Simulation summary

Y2SrF8 (space group C2/m) by PBEsol -> electron effective mass 0.85 m_e
HfCrAl6 (space group P4/mmm), neutral Cr vacancy, 32-atom cell, from the pure elements by PBEsol -> defect formation energy 1.13 eV
Zr2RuGe2 (space group P4/mbm), (100) surface, 6.4 Å film by PBEsol -> electronic density of states near the Fermi level (within about 0.2 eV) 0.691 states/eV per atom
WTa3(0001) slab (space group R-3m), 5.6 Å thick film by r2SCAN -> calculated band gap 0.00 eV
MnGaGe (space group P4/nmm), Pb substituting for Ga, 1 in 8 by HISS -> electronic density of states near the Fermi level (within about 0.4 eV) 0.270 states/eV per atom, degree of spin polarisation around EF 1.63 %, largest local spin magnetic moment μ_spin 4.359 Bohr magnetons
TiPo(11-20) slab (space group P63/mmc), 3.7 Å thick film by LDA -> electronic density of states near the Fermi level (within about 0.4 eV) 2.073 states/eV per atom
SrNaAs (space group F-43m) by optB88-vdW (remark: doubtful) -> direction-averaged hole mass mh (harmonic mean) 1.156 m_e
ZnAu2Mn (space group Fm-3m) by PBEsol -> magnetization M 0.97 μB/atom; vs expt.: ZnAu2Mn (B2, Pm-3m): saturation moment per atom = 1.15 μB
Nb3W2Mo4 (space group P-3m1), (10-10) surface, 7.8 Å film by r²SCAN+SOC -> electron work function 3.98 eV
ZrTeS4 (space group P2/m), 2D sheet, layer number N = 1 by HSE06+D3 -> cleavage energy 0.22 J/m²
Au3InSr2Ge4 (space group P-4m2) by HSE06 -> electronic density of states near the Fermi level (within about 0.4 eV) 0.256 states/eV per atom
GaZn2CaSi(100) slab (space group I-4m2), 6.0 Å thick film by PBEsol (remark: doubtful) -> electronic density of states near the Fermi level (within about 0.2 eV) 0.415 states/eV per atom
cubic GaN, Ga-site Te, site fraction 1/16 by HSE06 (remark: doubtful) -> M_tot per cell 0.000 Bohr magnetons, largest local spin magnetic moment μ_spin 0.000 Bohr magnetons
InGe6Te8 (space group R-3), 2D sheet, layer number N = 1 by HSE06 -> electronic density of states near the Fermi level (within about 0.2 eV) 0.457 states/eV per atom
La2O3 (space group R-3), La-site Y (site 2 of 3), site fraction 1/12 by HSE06 -> calculated widest band gap in the vicinity of the Fermi level 4.949 eV, calculated energy gap between occupied and unoccupied states 4.949 eV; vs expt.: undoped La2O3 (P-3m1): band gap = 6.0 eV (indirect, approximate)
CuNiLa2Ge2(11-20) slab (space group P-6m2), 4.2 Å thick film by r²SCAN+rVV10 -> electron work function 3.76 eV